First-principles data

trigonal Ta2WN3 (P3, No. 143), hafnium substitutional on tungsten, 1 in 6 | PBEsol | density of states N(E) averaged over approximately EF ± 0.4 eV: 0.325 states/eV per atom
tetragonal Y4Rh3Pd (P4/mmm, No. 123), neutral rhodium vacancy (site 1 of 3), 32-atom cell | rev-vdW-DF2 | density of states N(E) averaged over approximately EF ± 0.4 eV: 0.522 states/eV per atom
orthorhombic Ti3SnC (Cmcm, No. 63), neutral titanium vacancy (15-fold site), 30-atom cell | LDA | density of states N(E) averaged over approximately EF ± 0.4 eV: 0.753 states/eV per atom
Sc6RuTe2 (P31m) | optPBE-vdW | density of states N(E) averaged over approximately EF ± 0.4 eV: 0.996 states/eV per atom
Hf5N4 (R-3m), O substituting for N (site 2 of 2), 1 in 16 | HSE06 | density of states N(E) averaged over approximately EF ± 0.4 eV: 0.350 states/eV per atom
tetragonal Hf2Zn (I4/mmm, No. 139) | r2SCAN | density of states N(E) averaged over approximately EF ± 0.4 eV: 0.629 states/eV per atom
Mg2NbIn (P4/mmm), Cd substituting for In, 1 in 8 | SG4 | density of states N(E) averaged over approximately EF ± 0.4 eV: 0.418 states/eV per atom
trigonal Zr2N2Te (P-3m1, No. 164) | PBEsol | density of states N(E) averaged over approximately EF ± 0.4 eV: 0.137 states/eV per atom
NaCl-type CdSe, niobium substitutional on cadmium, 1 in 16 | SG4 | density of states N(E) averaged over approximately EF ± 0.4 eV: 0.280 states/eV per atom
hexagonal Ag2Sn (P-62m, No. 189), lead substitutional on silver (13-fold site), 1 in 18 | HSE06 | density of states N(E) averaged over approximately EF ± 0.4 eV: 0.273 states/eV per atom
tetragonal VZn2Ga (P4/mmm, No. 123) | PBEsol | density of states N(E) averaged over approximately EF ± 0.4 eV: 0.407 states/eV per atom | VRH shear modulus G: 85.76 GPa | Young's modulus (Voigt–Reuss–Hill average): 212.9 GPa | C11: 238.0 GPa | C12: 92.94 GPa | C13: 84.41 GPa
orthorhombic La6Pd9Au3SiSb11 (C222, No. 21) | LDA | density of states N(E) averaged over approximately EF ± 0.4 eV: 0.387 states/eV per atom